{"compound": "P6/mmm NdGa2(10-11) on F-43m BAs(110)", "method": "r²SCAN+rVV10 with HSE06 band edges", "remark": "this method failed a lab check: a barrier's change between two metals on one substrate; 4f levels left out", "Schottky barrier to the conduction band [eV]": 1.44, "Schottky barrier to the valence band [eV]": 0.32}
{"compound": "P4/mbm YB4(100) on P-3m1 SrMg2Sb2(0001)", "method": "r²SCAN+rVV10 with HSE06 band edges", "remark": "this method failed a lab check: a barrier's change between two metals on one substrate", "Schottky barrier to the conduction band [eV]": 0.76, "Schottky barrier to the valence band [eV]": 0.53}
{"compound": "cubic Co2MnSi(110)/tetragonal Ga2AsP(100) [zincblende (110)] contact", "method": "r²SCAN+rVV10 with HSE06 band edges", "remark": "this method failed a lab check: a barrier's change between two metals on one substrate", "Schottky barrier to the conduction band [eV]": 0.66, "Schottky barrier to the valence band [eV]": 1.10}
{"compound": "4H-SiC(0001)/Ni2In3 interface", "method": "r²SCAN with HSE06 band edges", "remark": "this method failed its lab check", "Schottky barrier to the conduction band [eV]": 1.19, "Schottky barrier to the valence band [eV]": 1.94}
{"compound": "GeS monolayer contacted by AuAl2(111)", "method": "r²SCAN+rVV10 with HSE06 band edges", "remark": "the sheet didn't stay whole; this method failed a lab check: a barrier's change between two contacts, against spectra", "Schottky barrier to the conduction band [eV]": 0.984, "Schottky barrier to the valence band [eV]": 1.416}
{"compound": "Mo(110) coating on β-gallia-type Al2O3(100)", "method": "r²SCAN+rVV10 with HSE06 band edges", "Schottky barrier to the conduction band [eV]": 2.18}
{"compound": "amorphous Al0.9Ta0.1O1.6 on InP", "method": "r²SCAN with hybrid band edges", "remark": "a learned potential made the glass; this method failed its lab check", "conduction band offset (barrier for electrons) [eV]": 2.819, "valence band offset (barrier for holes) [eV]": 3.008}
{"compound": "VNi2 on 3C-SiC(110)", "method": "r²SCAN with HSE06 band edges", "remark": "this method failed its lab check", "Schottky barrier to the conduction band [eV]": 0.79, "Schottky barrier to the valence band [eV]": 1.43}
{"compound": "4H-SiC–amorphous Ti0.6Zr0.4O1.22N0.52 interface", "method": "r²SCAN with hybrid band edges", "remark": "a learned potential made the glass; this method failed a lab check: barrier for electrons", "conduction band offset (barrier for electrons) [eV]": -0.768}
{"compound": "Si(111)/CaSi interface, with interfacial Be", "method": "r²SCAN with HSE06 band edges", "remark": "this method failed its lab check", "Schottky barrier to the conduction band [eV]": 0.51, "Schottky barrier to the valence band [eV]": 0.61}
{"compound": "Cmcm ZrSi2(010) on Pbca HfO2(010)", "method": "r²SCAN+rVV10 with HSE06 band edges", "remark": "this method failed a lab check: a barrier's change between two metals on one substrate", "Schottky barrier to the conduction band [eV]": 1.49, "Schottky barrier to the valence band [eV]": 4.52}
{"compound": "cubic ScRh3(110)/rhombohedral LaAlO3(10-14) contact", "method": "r²SCAN+rVV10 with HSE06 band edges", "remark": "this method failed a lab check: a barrier's change between two metals on one substrate", "Schottky barrier to the conduction band [eV]": 1.62, "Schottky barrier to the valence band [eV]": 3.63}
{"compound": "GaN(0001)/Zr3Au interface", "method": "r²SCAN with HSE06 band edges", "remark": "this method failed its lab check", "Schottky barrier to the conduction band [eV]": 1.67, "Schottky barrier to the valence band [eV]": 1.48}
{"compound": "NiSi on Si(001), with segregated Al", "method": "r²SCAN with HSE06 band edges", "remark": "this method failed its lab check", "Schottky barrier to the conduction band [eV]": 0.56, "Schottky barrier to the valence band [eV]": 0.56}
{"compound": "Ti(0001) coating on CaO(001)", "method": "r²SCAN+rVV10 with HSE06 band edges", "Schottky barrier to the conduction band [eV]": 0.93}
{"compound": "α-Ga2O3(11-20)/Hf2Ga3 interface", "method": "r²SCAN with HSE06 band edges", "remark": "this method failed its lab check", "Schottky barrier to the conduction band [eV]": 0.43, "Schottky barrier to the valence band [eV]": 4.20}